HSE06 ΔSCF on r2SCAN geometries gives a Ga substitutional on Zr in baddeleyite (ZrO2) (charge -1, atom: O with 1 Ga at 2.11 Å and 3 Zr at 2.14 to 2.29 Å, 2.1 Å from the defect) (remark: such values missed their lab check) an O 1s XPS chemical shift vs. the equivalent site in the defect-free crystal of -0.50 eV and an O 1s XPS chemical shift vs. the mean of all oxygen sites in the defect-free crystal of -0.25 eV. r2SCAN ΔSCF gives an O atom (neighbours Zn at 1.90 Å (which has 4 O), Zn at 1.91 Å (4 O), Zn at 1.97 Å (4 O); 3.0 Å from the defect) at an O vacancy holding one H (charge -1; as H on metal; the missing O was bonded to 2 Ga and 1 Zn; nearest metals Ga at 1.6 Å, Zn at 2.0 Å, In at 3.0 Å, Zn at 3.2 Å and Zn at 3.4 Å) in a-InGaZnO (In:Ga:Zn = 1:1:2) (remark: not checked against measurements; a learned potential made the glass; it may ionize in a larger cell; metals trap two of the electrons, and in HSE06 such forms are almost never as stable as charge +1; includes a lasting rearrangement of the glass; without the cell's charged background, about 0.2 eV higher per unit of positive charge) an O 1s core-level binding energy shift relative to the O average in the defect-free film of -0.81 eV.